compound & space group & system & functional & remark & result \\
\hline
Ge6Si5C & Pm & - & DFT-r2SCAN & - & lattice constant a 6.611 angstrom; b lattice parameter 3.820 angstrom; unit-cell edge length c 9.340 angstrom \\
InGa$_2$N$_3$ & Pmn2$_1$ & - & DFT-HSE06 & - & lattice constant a 3.284 angstrom; b lattice parameter 9.976 angstrom; unit-cell edge length c 4.629 angstrom; D$_{calc}$ 6.488 g/cm3; mean nearest-neighbor separation 1.974 angstrom; mean interatomic distance between gallium and its 4 nearest neighbouring atoms 1.968 angstrom \\
TiNbCN & I4$_1$md & - & DFT-r2SCAN & - & lattice constant a 4.361 angstrom; unit-cell edge length c 8.785 angstrom \\
GeSi$_2$O$_6$ & C2/c & - & DFT-r2SCAN & - & lattice constant a 10.50 angstrom; b lattice parameter 11.03 angstrom; unit-cell edge length c 5.121 angstrom \\
Nb$_3$Si$_2$ & P4/mbm & substitutional Zr on the Nb site (Zr$_\text{Nb}$) (6-fold site), 1 in 18 & DFT-r2SCAN & - & lattice constant a 6.744 angstrom; unit-cell edge length c 3.523 angstrom; average nearest-neighbor distance at the 6-coordinate dopant site 2.698 angstrom; volumetric strain based on volume per atom 0.872 % \\
NaI$_3$O$_8$ & P$\bar{4}$ & substitutional P on the O site (P$_\text{O}$) (site 4 of 4), 3.12% P & DFT-HSE06 & - & lattice constant a 8.361 angstrom; unit-cell edge length c 5.897 angstrom; ⟨d$_{NN}$⟩ at the dopant site 2.395 angstrom; volumetric strain based on volume per atom 3.710 % \\
Ge$_2$SbAsF$_{10}$ & P1 & - & r²SCAN+rVV10 & doubtful: two programs disagree under rev-vdW-DF2 & lattice constant a 5.515 angstrom \\
CaAgCu$_4$ & I$\bar{4}$m2 & - & DFT-r2SCAN & - & lattice constant a 5.018 angstrom; unit-cell edge length c 7.134 angstrom; D$_{calc}$ 7.435 g/cm3; mean nearest-neighbor separation 2.639 angstrom; mean interatomic distance between copper and its 6 nearest neighbouring atoms 2.513 angstrom \\
Sn3Si5Ge8 & R3m & As substituting for Ge (site 5 of 8), 1 in 24 & DFT-r2SCAN & - & lattice constant a 4.083 angstrom; unit-cell edge length c 80.00 angstrom; average nearest-neighbor distance at the 4-coordinate dopant site 2.566 angstrom; volumetric strain based on volume per atom 0.367 % \\
Y$_3$CuAl$_3$Si$_2$ & P31m & substitutional Cd on the Al site (Cd$_\text{Al}$), 1 in 9 & DFT-r2SCAN & - & lattice constant a 6.931 angstrom; unit-cell edge length c 4.186 angstrom; average nearest-neighbor distance at the 6-coordinate dopant site 2.801 angstrom; volumetric strain based on volume per atom 0.929 % \\
Pd$_6$NiAu$_2$Sn$_6$ & P3m1 & substitutional In on the Sn site (In$_\text{Sn}$) (site 4 of 6), 1 in 18 & DFT-r2SCAN & - & lattice constant a 4.428 angstrom; unit-cell edge length c 16.67 angstrom; average nearest-neighbor distance at the 6-coordinate dopant site 2.730 angstrom; volumetric strain based on volume per atom -0.202 % \\
δ-Pd$_2$Al$_3$ & - & substitutional Ca on the Pd site (Ca$_\text{Pd}$), 1 in 18 & DFT-r2SCAN & - & lattice constant a 4.263 angstrom; unit-cell edge length c 5.193 angstrom; average nearest-neighbor distance at the 11-coordinate dopant site 2.996 angstrom; volumetric strain based on volume per atom 2.801 % \\
RbCrSe$_2$ & R3m & - & DFT-r2SCAN & - & lattice constant a 3.850 angstrom; unit-cell edge length c 23.26 angstrom \\
Pt4CuAl3 & C2/m & Ga substituting for Al (next to 4 Al and 8 Pt), 1 in 12 & DFT-r2SCAN & - & lattice constant a 5.633 angstrom; b lattice parameter 5.632 angstrom; unit-cell edge length c 7.632 angstrom; average nearest-neighbor distance at the 12-coordinate dopant site 2.706 angstrom; volumetric strain based on volume per atom 0.152 % \\
MgCdTe$_2$ & P1 & substitutional Ga on the Cd site (Ga$_\text{Cd}$) (site 1 of 2), 1 in 8 & DFT-r2SCAN & - & lattice constant a 4.612 angstrom; b lattice parameter 7.962 angstrom; unit-cell edge length c 7.980 angstrom; average nearest-neighbor distance at the 4-coordinate dopant site 2.818 angstrom; volumetric strain based on volume per atom 0.071 % \\
YCuOSe & P4/nmm & substitutional Ni on the Cu site (Ni$_\text{Cu}$), 1 in 8 & DFT-r2SCAN & - & lattice constant a 3.869 angstrom; unit-cell edge length c 8.719 angstrom; average nearest-neighbor distance at the 8-coordinate dopant site 2.605 angstrom; volumetric strain based on volume per atom -0.341 % \\